| compound | system | functional | remark | result |
|---|---|---|---|---|
| slab model of the orthorhombic Pca21 HfO2 (011) surface (free-standing, 8 cation layers) | polar axis c, with 3 HCl taken up on each face per 37 Å² cell | r2SCAN+rVV10 | not checked against measurements; it may have no barrier to the lower form; only metastable | deviation of the cation interplanar spacing d_1,2 from its bulk value (planes indexed from the surface with positive polarization charge) -7.8 %; deviation of the cation interplanar spacing d_2,3 from its bulk value (planes indexed from the surface with positive polarization charge) 4.1 %; deviation of the cation interplanar spacing d_3,4 from its bulk value (planes indexed from the surface with positive polarization charge) 0.7 %; deviation of the cation interplanar spacing d_5,6 from its bulk value (planes indexed from the surface with positive polarization charge) 2.1 % |
| isolated slab of 13 cation layers cleaved from bulk α-Ga2O3 (corundum, R-3c) along the (10-10) plane | indexed on a 5.0 × 5.0 × 13.4 Å cell, bare | r2SCAN+rVV10 | this method missed its lab check | percent change in the distance between cation planes 1 and 2 with respect to the bulk (counting inward from each surface and averaging the two) -28.2 %; percent change in the distance between cation planes 2 and 3 with respect to the bulk (counting inward from each surface and averaging the two) 15.6 %; percent change in the distance between cation planes 3 and 4 with respect to the bulk (counting inward from each surface and averaging the two) -6.0 %; percent change in the distance between cation planes 4 and 5 with respect to the bulk (counting inward from each surface and averaging the two) 2.6 %; percent change in the distance between cation planes 5 and 6 with respect to the bulk (counting inward from each surface and averaging the two) -1.6 %; percent change in the distance between cation planes 6 and 7 with respect to the bulk (counting inward from each surface and averaging the two) 0.4 % |